HSE06 run on K3NbO4 (space group I4/mmm) finished: calculated smallest direct gap = 1.902 eV